## CdSn0.1Si0.9P2 (I-42d), disordered solid solution
r2SCAN+rVV10 results
mean nearest neighbour distances (Sn–P): 2.48 Å
mean nearest neighbour distances (Si–P): 2.25 Å

## BaCuN (C2/c), (001) surface, outermost layer half a layer of Ba, subsurface Ba and N
DFT (r2SCAN) results
work function: 2.02 eV

## 3C-silicon carbide, Mn_Si
hybrid DFT (HSE06) results
transition level above valence band (+1/0): 1.16 eV
transition level below conduction band (+1/0): 1.07 eV
transition level above valence band (0/-1): 1.64 eV
transition level below conduction band (0/-1): 0.59 eV
transition level above valence band (-1/-2): 2.15 eV
transition level below conduction band (-1/-2): 0.08 eV

## zincblende Si0.5Ge0.5, (C_Si–V_Ge) defect complex, alloy in an ordered configuration
hybrid DFT (HSE06) results
remark: C_Si–v_Ge(+1) can rearrange into a lower defect; C_Si–v_Ge(0) can rearrange into a lower defect; at or just beyond a band edge in HSE06
transition level above valence band (+1/0): 0.00 eV
transition level below conduction band (+1/0): 1.09 eV

## MnAl0.75Mg0.25Ge (P4/nmm), disordered solid solution
DFT (r2SCAN) results
mean sizes of spin moments in atomic spheres (Mn): 2.43 μB
mean sizes of spin moments in atomic spheres (Al): 0.06 μB
mean sizes of spin moments in atomic spheres (Ge): 0.11 μB

## Ta5NbC6 (C2/m), (131) surface, outermost layer Ta5NbC6, subsurface Ta5NbC6
DFT (r2SCAN) results
outer atoms move out from slab middle (C): 0.06 Å
outer atoms move out from slab middle (Ta): -0.13 Å
outer atoms move out from slab middle (Nb): -0.13 Å

## Mg2GaPN4 (Pmn21), H_i
r2SCAN with HSE06 band edges results
transition level above valence band (+1/-1): 2.75 eV
transition level below conduction band (+1/-1): 1.30 eV

## HfZrO4 (Pc), F on O's site next to interstitial H, an ordered alloy
hybrid DFT (HSE06) results
metastable transition level above valence band (+2/+1): 5.09 eV
metastable transition level below conduction band (+2/+1): 0.49 eV
metastable transition level above valence band (+1/0): 2.52 eV
metastable transition level below conduction band (+1/0): 3.06 eV
metastable transition level above valence band (0/-1): 5.22 eV
metastable transition level below conduction band (0/-1): 0.36 eV